Computed values

- bare Ru(10-10), reaction RuO4 → RuO3* + O*, 0.92 nm² cell, gas at 10 Pa: transition-state theory on optB88-vdW//r²SCAN+rVV10 (remark: r2SCAN+rVV10 missed its lab check on sticking probabilities; a higher saddle may lie on the way; its electronic state is in doubt; other bonds change too; r2SCAN+rVV10's magnetism here may be an artefact) lg(k_rev/s⁻¹), T = 250 °C 10.2
- amorphous MoO3 with an OH density of 4.1 nm⁻², as a model of native Mo oxide, reaction O-H* + Ru(tmm)(CO)3 → O-Ru(CO)3(tmm·H)* (Ru(tmm)(CO)3 = tricarbonyl(trimethylenemethane)ruthenium) at a full inhibitor layer of aniline (bound by aniline + OH* → C6H6N* + H2O; 2.7 per nm²), less one molecule per cell,, 1.46 nm² supercell, gas pressure 10 Pa: transition-state theory on optB88-vdW//r²SCAN+rVV10 (remark: not checked against measurements; a structure isn't fully relaxed; from a constrained structure, not a true saddle; one patch of a glass that a learned potential made; with estimated vibrations) lg(k_rev/s⁻¹), T = 250 °C 7.7
- clean, unfunctionalized surface of amorphous Al2O3, reaction Ru(tmm)(CO)3 → Ru(tmm)(CO)2* + CO (Ru(tmm)(CO)3 = tricarbonyl(trimethylenemethane)ruthenium), 1.11 nm² supercell, gas pressure 10 Pa: transition-state theory on ωB97M-V//r²SCAN+rVV10 (remark: r2SCAN+rVV10 missed its lab check on sticking probabilities; one patch of a glass that a learned potential made) lg(k_rev/s⁻¹), T = 250 °C 12.9, log10 of the reactive sticking coefficient at 250 °C -2.6
- a-SiO2 slab with 4.1 surface OH per nm², reaction O-H* + Mn(iPr-amd)2 → O-Mn(iPr-amd)* + HiPr-amd (Mn(iPr-amd)2 = bis(N,N'-diisopropylacetamidinato)manganese) at a full inhibitor layer of (dimethylamino)trimethylsilane (bound by SiMe3(NMe2) + H* → SiC3H9* + C2H7N; 2.8 per nm²), less one molecule per cell,, 1.45 nm² supercell, gas pressure 10 Pa: transition-state theory on rev-vdW-DF2//r²SCAN+rVV10 (remark: not checked against measurements; one patch of a glass that a learned potential made; the slab has a lower form; with estimated vibrations) lg(k_rev/s⁻¹), T = 250 °C 5.0, log10 of the reactive sticking coefficient at 250 °C -10.0
- clean TiN(100), reaction Cu(dmap)2 → Cu(dmap)* + dmap* (Cu(dmap)2 = bis(1-dimethylamino-2-propoxo)copper), 1.78 nm² supercell, gas pressure 10 Pa: transition-state theory on rev-vdW-DF2//r²SCAN+rVV10 (remark: this method missed its lab check on sticking probabilities; a higher saddle may lie on the way; a lower path may exist; a structure isn't fully relaxed) lg(k_rev/s⁻¹), T = 250 °C 8.3
- amorphous HfO2 with 6.7 OH per nm², reaction O-H* + Hf(NMe2)4 → O-Hf(NMe2)3* + HNMe2 (Hf(NMe2)4 = tetrakis(dimethylamido)hafnium) at a full inhibitor layer of imidazole (bound by imidazole + OH* → C3H3N2* + H2O; 3.3 per nm²), 1.19 nm² cell, gas at 10 Pa: transition-state theory on ωB97M-V//r²SCAN+rVV10 (remark: not checked against measurements; one patch of a glass that a learned potential made; with estimated vibrations) lg(k_rev/s⁻¹), T = 250 °C 9.9, log10 of the reactive sticking coefficient at 250 °C 0.0
- bare W(110), reaction [C6H5O]* + MoCl5 → Cl* + [C6H5O]MoCl4* at a full inhibitor layer of phenol (bound by phenol → C6H5O* + ½ H2; 2.7 per nm²), 1.48 nm² cell, gas at 10 Pa: transition-state theory on r²SCAN+rVV10 (remark: not checked against measurements; with estimated vibrations) lg(k_rev/s⁻¹), T = 400 °C 1.3, log10 of the reactive sticking coefficient at 400 °C 0.0
- clean Mo(110), reaction MoF6 → MoF4* + F* + F* at a full inhibitor layer of aniline (bound by aniline → C6H6N* + ½ H2; 2.6 per nm²), 1.54 nm² supercell, gas pressure 10 Pa: transition-state theory on rev-vdW-DF2//r²SCAN+rVV10 (remark: not checked against measurements; each molecule is taken to wait as the bound ion; the inhibitors move aside, over an unknown barrier; with estimated vibrations) lg(k_rev/s⁻¹), T = 400 °C 2.3
- wurtzite CoO(0001) with 5.7 bridging OH per nm² (a model of native cobalt oxide), reaction C2H5O* + H2O → EtOH + OH* at a full inhibitor layer of ethanol (bound by EtOH + OH* → C2H5O* + H2O; 5.7 per nm²), 1.40 nm² supercell, gas pressure 10 Pa: transition-state theory on HSE06-D3(BJ)//r²SCAN+rVV10 (remark: r2SCAN+rVV10 missed its lab check on layers' densities and losses; the reference surface relaxed to a lower form) lg(k_rev/s⁻¹), T = 250 °C 11.8, log10 of the reactive sticking coefficient at 250 °C -3.1
- clean Cu(110), reaction C5H14NSi* → CH2* + C4H12NSi* at a full inhibitor layer of (dimethylamino)trimethylsilane (bound by SiMe3(NMe2) → SiC5H14N* + ½ H2; 1.9 per nm²), 1.08 nm² surface unit cell: transition-state theory on r²SCAN+rVV10 (remark: this method missed its lab check on layers' densities and losses; the products may lie far above their lowest places; the saddle may be that of another motion; with estimated vibrations) lg(k_rev/s⁻¹), T = 250 °C 10.9
- hydroxylated monoclinic ZrO2(-111), with 4.5 bridging OH per nm², carrying the product of O-H* + Ru(EtCp)(dmpd) → O-Ru(EtCp)* + Hdmpd, reaction Ru(EtCp)* + H2 → RuH(EtCp)* + H* (with that H on an atom that held the fragment), 1.33 nm² supercell, gas pressure 10 Pa: transition-state theory on HSE06-D3(BJ)//r²SCAN+rVV10 (remark: not checked against measurements; a barrierless path may exist; the reference surface relaxed to a lower form; the surface rearranged as it relaxed; with estimated vibrations) lg(k_rev/s⁻¹), T = 250 °C 2.1
- ZnO(0001) (wurtzite, hydroxylated, bridging OH 5.6/nm²), reaction Ru(tmm)(CO)3 → RuC7H6O3* (in which the surface's O-H bond parts; Ru(tmm)(CO)3 = tricarbonyl(trimethylenemethane)ruthenium) at a full inhibitor layer of (dimethylamino)trimethylsilane (bound by SiMe3(NMe2) + H* → SiC3H9* + C2H7N; 2.8 per nm²), less one molecule per cell,, 1.44 nm² supercell, gas pressure 10 Pa: transition-state theory on optB88-vdW//r²SCAN+rVV10 (remark: not checked against measurements; other bonds change too; the polar slab has an unscreened field; with estimated vibrations) lg(k_rev/s⁻¹), T = 250 °C 4.2
- hydroxylated hexagonal La2O3(0001), with 10.0 OH per nm², reaction Ru(tmm)(CO)3 → RuC7H6O3* (in which the surface's O-H bond parts; Ru(tmm)(CO)3 = tricarbonyl(trimethylenemethane)ruthenium), 1.20 nm² cell, gas at 10 Pa: transition-state theory on r²SCAN+rVV10 (remark: this method missed its lab check on sticking probabilities; the slab has a lower form; the surface has many forms, and lower ones may exist) lg(k_rev/s⁻¹), T = 250 °C 3.2
- a-Ta2O5 slab with 4.7 surface OH per nm², reaction MoCl5 → MoCl4* + Cl* at a full inhibitor layer of (dimethylamino)trimethylsilane (bound by SiMe3(NMe2) + H* → SiC3H9* + C2H7N; 3.9 per nm²), less one molecule per cell,, 1.27 nm² supercell, gas pressure 10 Pa: transition-state theory on optB88-vdW//r²SCAN+rVV10 (remark: not checked against measurements; a higher saddle may lie on the way; a product has no bond to the surface, and might desorb; an unconfirmed saddle; one patch of a glass that a learned potential made; the slab has a lower form; with estimated vibrations) lg(k_rev/s⁻¹), T = 400 °C 3.3
- hydroxylated rutile SnO2(110), with 4.7 terminal OH and 4.7 bridging OH per nm², reaction O-H* + MoF6 → O-MoF5* + HF, 1.29 nm² supercell, gas pressure 10 Pa: transition-state theory on rev-vdW-DF2//r²SCAN+rVV10 (remark: this method missed its lab check on sticking probabilities; a lower path may exist; a proton moves first, over the path's highest saddle; other bonds change too; sensitive to the slab's thickness) lg(k_rev/s⁻¹), T = 250 °C 10.0, log10 of the reactive sticking coefficient at 250 °C -3.8
- bare C54-TiSi2(001), reaction C6H9* + H2 → hexyne + H* at a full inhibitor layer of 3-hexyne (bound by hexyne → C6H9* + H*; 2.6 per nm²), 1.57 nm² cell, gas at 10 Pa: transition-state theory on r²SCAN+rVV10 (remark: this method missed its lab check on layers' densities and losses; other bonds change too; the slab has a lower form) lg(k_rev/s⁻¹), T = 250 °C 5.3, kB T² d ln k_des/dT for the gaseous product at 250 °C 2.06 eV, log10(ν_des / s⁻¹) of the gaseous product at 250 °C 20.1, log10[k_des(product) (s⁻¹)] at 250 °C 0.2
- Cu2O(100) with 5.6 bridging OH per nm² (a model of copper's native oxide), carrying the product of O-H* + CoCp2 → O-Co(C5H5)* + CpH, reaction Co(C5H5)* + H2 → CoH(C5H5)* + H* (with that H on an atom that held the fragment), 1.43 nm² supercell, gas pressure 10 Pa: transition-state theory on r²SCAN+rVV10 (remark: not checked against measurements; a spin crossing wasn't calculated; the precursor's own reaction is doubtful) lg(k_rev/s⁻¹), T = 250 °C 0.4
- Si(100)-2×1 fully covered by H–Si–Si–OH dimers with the same orientation along the row, reaction O-H* + MoCl5 → O-MoCl4* + HCl, 1.18 nm² supercell, gas pressure 10 Pa: transition-state theory on HSE06-D3(BJ)//r²SCAN+rVV10 (remark: r2SCAN+rVV10 missed its lab check on sticking probabilities; a lower, reacted state exists; other bonds change too) lg(k_rev/s⁻¹), T = 250 °C 11.2, log10 of the reactive sticking coefficient at 250 °C 0.0
- OH-terminated disordered RuO2 layer on Ru(0001) at 3.8 OH/nm², modelling native ruthenium oxide, reaction MoCl5 → MoCl4* + Cl* at a full inhibitor layer of aniline (bound by aniline + OH* → C6H6N* + H2O; 3.8 per nm²), less one molecule per cell,, 1.57 nm² supercell, gas pressure 10 Pa: transition-state theory on rev-vdW-DF2//r²SCAN+rVV10 (remark: not checked against measurements; from a constrained structure, not a true saddle; its electronic state is in doubt; one patch of a glass that a learned potential made; with estimated vibrations) lg(k_rev/s⁻¹), T = 400 °C 8.1, log10 of forward reaction events per site per second at 400 °C, disregarding the reverse reaction 4.1
- amorphous WO3 with 4.1 OH per nm² (a model of tungsten's native oxide), carrying the product of O-H* + Mo(cht)(CO)3 → O-Mo(CO)3(cht·H)*, reaction Mo(CO)3(cht·H)* + H2 → MoH(CO)3* + cht·H2, 1.46 nm² cell, gas at 10 Pa: transition-state theory on HSE06-D3(BJ)//r²SCAN+rVV10 (remark: not checked against measurements; a higher saddle may lie on the way; one patch of a glass that a learned potential made; other bonds change too; the precursor's own reaction is doubtful) lg(k_rev/s⁻¹), T = 250 °C 0.4